Computed values

Compound	Space group	System	Functional	Remark	Result	experimental value
CoNi₂	-	thin (0001)-oriented layer, ~12 Å thick ({111} of the parent cubic lattice)	r2SCAN	-	work function Φ 4.72 eV	-
monoclinic AgGaBr₄	C2/m, monoclinic	freestanding sheet, 1 layer thick	PET-OMat-S+D3(BJ) (machine-learned potential)	-	formation energy per atom -0.77 eV atom⁻¹	-
GaP	-	(110) face, 13.5 Å thick film	PBEsol+D3(BJ)	-	γ_surf 1.16 J m⁻²	surface energy = 1.9 J/m² (zinc-blende, (110) face)
SeS2	C2	-	PET-OMat-S+D3(BJ) (machine-learned potential)	-	bulk modulus K 18 GPa	-
rhombohedral B₂NP	R3m, rhombohedral	(112̄0) face, 5.8 Å thick film	optB88-vdW	-	calculated minimum direct band gap 1.297 eV	-
O3-NaCoO2	R-3m	(11-20) surface, 5.8 Å film	WC	doubtful: it includes the strain energy of another functional's geometry	γ_surf 1.84 J m⁻²	-
rhombohedral Al₂SeS	R3m, rhombohedral	freestanding sheet, 3-layer-thick film	PBEsol	doubtful	IP 5.60 eV	-
zinc-blende GaAs	F-43m	(110) surface, 4.0 Å film	vdW-DF-C09	-	IP 5.15 eV	ionisation energy = 5.4 eV (single crystal, (110) face, cleaved surface, photoelectric yield spectra)
Chevrel-phase Mo₆SnS₈	-	neutral interstitial hydrogen atom, 30-atom supercell	GFN1-xTB (tight binding)	-	density of electronic states g(E) within roughly 0.4 eV on either side of the Fermi level 0.462 states/eV per atom	-
trigonal HfTiS₄	P3̄m1, trigonal	antimony at the hafnium position, 11.1% Sb-doped	PBE+D3(BJ)	doubtful: the moment doesn't fit the electron count, so bands are partly filled on this k-mesh	cell spin magnetic moment 0.556 μ_B; largest local magnetic moment (spin contribution) 0.074 μ_B	-
rhombohedral Li₅Sn₂	R3̄m, rhombohedral	(0001) face, 19.8 Å thick film	MACE-MPA-0 (machine-learned potential)	-	γ_surf 0.64 J m⁻²	-
alpha-V2O5	Pmmn	(010) surface, 5.8 Å film	PBEsol	-	γ_surf 0.69 J m⁻²	-
rhombohedral MnZn₄Se₅	R3m, rhombohedral	(112̄0) face, 4.1 Å thick film	AM05	-	IP 5.25 eV	-
BiSb₃Te₆	-	chlorine at the tellurium position (site 2 of 6) in a sheet, 1 out of 12	r2SCAN	doubtful	work function Φ 4.45 eV	-
Cd2SSe	P3m1	As substituting for Se, 1 in 9	HSE06	doubtful: the step to a band edge, which was taken from another method's bands, may not hold here	calculated energy gap between occupied and unoccupied states 0.364 eV	-
hexagonal MgFeB₄	P6/mmm, hexagonal	(112̄0) face, 7.5 Å thick film	SevenNet-l3i5 (machine-learned potential)	-	γ_surf 1.59 J m⁻²	-
WZ InP	-	(112̄0) face, 6.2 Å thick film	HSE06@PBE	-	IP 5.88 eV	InP (F-43m): ionisation energy = 5.75 eV
trigonal TaWMoP₃	P3m1, trigonal	neutral interstitial tantalum, supercell size: 24 atoms, reference: pure elements	WC	doubtful: it includes the strain energy of another functional's geometry	energy of formation 6.55 eV	-
trigonal BAs	P3m1, trigonal	freestanding sheet, 2-layer-thick film	PW91	doubtful	IP 4.90 eV	-
Si	-	(110) face, film thickness: 9.6 Å, termination: H	HSE06	-	EA 3.41 eV	-
rock-salt YBi	-	(001) face, 12.5 Å thick film	WC	-	work function Φ 4.08 eV	-
trigonal CsKNa₈Ba₂	P3m1, trigonal	-	PBE	-	density of electronic states g(E) within roughly 0.4 eV on either side of the Fermi level 0.753 states/eV per atom	-
rhombohedral SrCu₂Ga	R3̄m, rhombohedral	(112̄0) face, 8.5 Å thick film	PBE+D3(BJ)	doubtful: it includes the strain energy of another functional's geometry	γ_surf 1.24 J m⁻²	-
orthorhombic WMoSe₄	Pmma, orthorhombic	freestanding sheet, 1 layer thick	optB88-vdW	-	EA 3.83 eV	-
InGaSSe	R3m	sheet, 1 layer	LDA	-	cleaving energy 0.10 J m⁻²	-
tetragonal SiGe₃	P4̄m2, tetragonal	phosphorus at the silicon position, 1 out of 8	PBEsol	-	unit cell dimension a 3.974 angstrom; unit-cell parameter c 5.600 angstrom; average distance from the dopant site to its 4 nearest neighbors 2.420 angstrom; relative change in volume per atom 0.458 %	-
alpha-BeCl₂	Ibam, orthorhombic	-	PBE	-	calculated widest gap in the density of states around E_F 6.445 eV; calculated energy gap between occupied and unoccupied states 6.445 eV	-
ZnTe	F-43m	Sb substituting for Te, 1 in 16	AM05	doubtful: it includes the strain energy of another functional's geometry	ΔE_sub 1.55 eV	-
t-ZrO₂	-	(100) face, 9.0 Å thick film	PW91	-	IP 5.05 eV	-
hexagonal CdTe	P6₃mc, hexagonal	(101̄0) face, 11.8 Å thick film	LDA	-	IP 5.39 eV	CdTe (F-43m): ionisation energy = 5.8 eV
monoclinic Ga₈Te₂Se₅S	Pm, monoclinic	neutral interstitial sulfur, supercell size: 32 atoms, reference: pure elements	BLYP+D3	doubtful: it includes the strain energy of another functional's geometry	energy of formation 1.61 eV	-
triclinic Mg₄SnGeSi₂N₈	P1, triclinic	-	r2SCAN	-	formation energy per atom -0.97 eV atom⁻¹	-